Simulation summary

crystal  symmetry  system  functional  remark  result  measured
PbGeI4  C2/m, monoclinic  -  PBEsol  -  directional harmonic mean hole mass ⟨1/mh*⟩⁻¹ 0.691 m_e  -
alpha-gallium mononitride  -  -0.75% biaxial strain in the (0001) plane  PBE  -  directional harmonic mean hole mass ⟨1/mh*⟩⁻¹ 0.418 m_e; E_strain 1.700 meV atom⁻¹; average in-plane normal stress (+ tensile, − compressive) -3.095 GPa  unstrained GaN (P63mc): hole mass 0.6 m_e (density-of-states)
SrAs2V2O8  R-3, rhombohedral  -  PBE+U  -  net magnetization 0.00 Bohr magnetons per atom  -
BiMn2VO7  Cm  +2% biaxial strain in the (001) plane  PBE+U  -  maximum atom-resolved spin moment 3.887 μB  -
GeZrO3  Amm2  -  PBEsol  -  ΔEf -2.40 eV per atom  -
PtFeRu2O6  Cmmm, orthorhombic  -  PBE+U  -  ΔEf -1.27 eV per atom  -
ordered Mg0.75Zn0.25S  C2/m, monoclinic  -  PBEsol  -  electron effective mass m* 0.33 m_e  -
Ti2RuFeO6  R3, rhombohedral  -2.25% uniaxial strain along [11-20], other dimensions held  PBEsol  -  mean nearest-neighbour distance 1.918 Å; minimum first-shell distance around Ru 2.010 Å; longest Ru bond length in the first coordination shell 2.079 Å  -
Dy3Ni6Ga2  Im-3m, cubic  -  PBE  -  a 8.874 Å  a = 8.862 Å (Ce3Ni6Si2 type)
ordered W0.25Mo0.75S2  Pmm2, orthorhombic  +1% biaxial strain in the (010) plane  optB86b-vdW  -  electron effective mass m* 0.64 m_e  -
FeRhPdAl  Pmmm, orthorhombic  -  MACE-MPA-0 (machine-learned potential)  not the ground state  ΔEf -0.51 eV per atom  -
PbMg2I6  R3m, rhombohedral  -  PET-MAD-S 1.6+D3(BJ) (machine-learned potential)  -  cell volume per atom 36.4 Å^3/atom  -